DFT results

compound	symmetry	functional	modulus of rigidity [GPa]	tensile modulus [GPa]
La2FeGa6	Fm-3m	PBEsol	45	115
HfMoCo4Al2	P4/mmm	r2SCAN	109	275